First-principles data

formula, space group, system, functional, result
Hg2Mg2BeSe3Te2, Cm, -, DFT (r2SCAN), formation energy -0.69 eV per atom
BaMgAuGa2, Imm2, "(100) face, 4.5 Å film", DFT (r2SCAN), work function 2.51 eV